First-principles data

HISS predicts that the tetragonal BaSr4Zn(110) surface (P4/mmm) (film thickness 8.5 Å) has a work function φ of 2.56 eV.

DFT (PBEsol) predicts that the tetragonal Pt3Ga(101) surface (I4/mcm) (film thickness 4.5 Å) (remark: doubtful: the cells may differ in a second way, such as a distortion that only some of them made, so their differences needn't come from the stated change) has a work function φ of 5.34 eV.

DFT (PBEsol) gives the (101) surface of Ba2Zn (I4/mcm) (5.5 Å film) a work function φ of 2.37 eV.

r2SCAN+rVV10 predicts that the (010) surface of CrZrTaC3 (Imm2) (6.7 Å film) has a work function φ of 3.95 eV.